Calculated properties

1. hydroxylated (1-102) surface of α-Al2O3, with terminal and bridging OH at 4.1 and 4.1 nm⁻² respectively, etch step *Al + *OH + HCl(g) → *Al-Cl + H2O(g) (HCl turning OH into H2O), 1.22 nm² cell: r²SCAN+rVV10 newly formed Al–Cl bond distance in the product state 2.24 Å